Calculated properties

Crystal	System	Method	Result
aqueous [RuF2(H2O)4]²⁺ ion	octahedral, triplet	B3LYP-D4/C-PCM with no outer waters	bond length r(O-H) at the H bearing the most positive charge 0.977 Å; vibrational zero-point energy 290.3 kJ/mol; co-ordination number of the ruthenium centre 6
[Co(OH)2(H2O)4]⁰(aq)	octahedral, quartet	B3LYP-D4/C-PCM with no outer waters	bond length r(O-H) at the H bearing the most positive charge 0.970 Å; vibrational zero-point energy 314.1 kJ/mol; co-ordination number of the cobalt centre 6
Mg(NH2OH)(OH)(H2O)4⁺ (aq)	octahedral, singlet, ligand bound by 1 amine N, protonated at O on N; ligand, in any protonation state: hydroxylamine	B3LYP-D4/C-PCM with no outer waters	bond length r(O-H) at the H bearing the most positive charge 0.970 Å; vibrational zero-point energy 397.1 kJ/mol; co-ordination number of the magnesium centre 6
[MnF2(H2O)4]⁰(aq)	octahedral, sextet	B3LYP-D4/C-PCM with no outer waters	bond length r(O-H) at the H bearing the most positive charge 0.971 Å; vibrational zero-point energy 254.6 kJ/mol; co-ordination number of the manganese centre 6
[Ge(C3H2O4)2(H2O)2]⁰(aq)	octahedral, singlet, ligand bound by 4 carboxyl O; ligand, in any protonation state: malonate	B3LYP-D4/C-PCM with no outer waters	bond length r(O-H) at the H bearing the most positive charge 0.976 Å; vibrational zero-point energy 424.3 kJ/mol; co-ordination number of the germanium centre 6
aqueous [Cu(C2H3N)(H2O)5]²⁺ ion	octahedral, doublet, ligand bound by 1 N; ligand, in any protonation state: acetonitrile	B3LYP-D4/C-PCM with no outer waters	bond length r(O-H) at the H bearing the most positive charge 0.973 Å; vibrational zero-point energy 442.7 kJ/mol; co-ordination number of the copper centre 6
[Zr(OH)4(H2O)2]⁰(aq)	distorted octahedral, singlet	B3LYP-D4/C-PCM with no outer waters	bond length r(O-H) at the H bearing the most positive charge 0.970 Å; vibrational zero-point energy 250.1 kJ/mol; co-ordination number of the zirconium centre 6
[CrCl4(OH)(H2O)]²⁻ in aqueous solution	octahedral, quartet	B3LYP-D4/C-PCM with no outer waters	bond length r(O-H) at the H bearing the most positive charge 0.974 Å; vibrational zero-point energy 110.9 kJ/mol; co-ordination number of the chromium centre 6
[ZnF2(H2O)4]⁰(aq)	octahedral, singlet	B3LYP-D4/C-PCM with no outer waters	bond length r(O-H) at the H bearing the most positive charge 0.971 Å; vibrational zero-point energy 258.5 kJ/mol; co-ordination number of the zinc centre 6
[Ga(N2H5)(OH)(H2O)4]3+ cation in aqueous media	octahedral, singlet, ligand bound by 1 amine N, protonated at amine N; ligand, in any protonation state: hydrazine	B3LYP-D4/C-PCM with no outer waters	bond length r(O-H) at the H bearing the most positive charge 0.974 Å; vibrational zero-point energy 485.8 kJ/mol; co-ordination number of the gallium centre 6
[In(C4H13N3)(H2O)3]3+ cation in aqueous media	distorted octahedral, singlet, ligand bound by 3 amine N; ligand, in any protonation state: diethylenetriamine	B3LYP-D4/C-PCM with no outer waters	bond length r(O-H) at the H bearing the most positive charge 0.974 Å; vibrational zero-point energy 697.1 kJ/mol; co-ordination number of the indium centre 6
aqueous [Zr(C2H4NO2)(OH)4]⁻	distorted octahedral, singlet, ligand bound by 1 amine N and 1 carboxyl O; ligand, in any protonation state: glycinate	B3LYP-D4/C-PCM with no outer waters	bond length r(O-H) at the H bearing the most positive charge 0.967 Å; vibrational zero-point energy 307.5 kJ/mol; co-ordination number of the zirconium centre 6